Simulation summary

WMoS3Se in Cm, sheet, 2 layers | PBE+D3(BJ) | mean electron effective mass: 0.67 electron masses
ordered Hf₀.₇₅Ti₀.₂₅O₂ in C222, No. 21, neutral vacancy on the O sublattice (site 2 of 3), 36-site supercell, all Δμ = 0 relative to the elemental phases | WC (remark: doubtful: it includes the strain energy of another functional's geometry) | formation energy: 7.0 eV